According to HSE, the (110) surface of TaIrZn2 (F-43m) (10.9 Å film) (remark: doubtful) has a work function of 4.56 eV.
According to MVS, the (100) surface of Hf2Nb3C2N3 (C2/m) (18.4 Å film) has a work function of 4.67 eV.